Task: estimate the HSE06 result for gallium-site iron adjacent to gallium-site germanium in beta-gallium(III) oxide [C2/m] (charge +1, spin 5/2, on the Ga site with 4 O at a mean 1.84 Å and the Ga site with 6 O at a mean 2.00 Å, about C1 symmetry, nucleus: O with 2 Ga at 1.84 to 1.95 Å and 1 Fe at 1.93 Å, 1.93 Å from the atom with the most spin).
Answer: isotropic ¹⁷O HFCC -13.9 MHz, ¹⁷O anisotropic HFCC A_aniso (A∥ = A_iso + 2A_aniso) -2.70 MHz, ¹⁷O quadrupole coupling constant 4.27 MHz, EFG asymmetry parameter η 0.67, Voronoi spin population of the atom 0.155 electrons and site-projected net spin of s character (PAW sphere) 0.009 electrons

Q: What does RPBE on r2SCAN geometries give for Pd migration by the vacancy mechanism in Ti2AlC [P63/mmc] (on Al's site, paired with a vacancy of Al) (remark: the same calculation in r2SCAN missed its lab check)?
A: The extrinsic diffusion activation energy (fixed vacancy concentration) is 0.68 eV.

Task: estimate the r2SCAN result for an O vacancy near the interface of orthorhombic Hf0.5Zr0.5O2(100) on amorphous SiO2 (0.7 Å into the orthorhombic Hf0.5Zr0.5O2 from interface 1, at a site bonded to 1 Hf + 1 Zr) (remark: one site in one model; a lower state of another sort isn't counted; the same calculation in HSE06 missed its lab check).
Answer: position of the +2/+1 level above the valence-band top of orthorhombic Hf₀.₅Zr₀.₅O₂ 3.58 eV

Task: estimate the r2SCAN result for diffusion of interstitial niobium in dinickel silicide (Ni₂Si) [Pnma] (short axis b, intermediate axis a, long axis c) (remark: not checked against measurements; the whole cell distorts, so it may depend on the cell's size).
Answer: activation energy for migration in the [010] direction 1.68 eV, Em (3D) 2.40 eV and solution energy at the highest saddle point, relative to bulk Nb 5.39 eV